Li<sub>5</sub>NBr<sub>2</sub> (Immm, #71), at 12 GPa | HISS | calculated E<sub>gap</sub>: 3.83 eV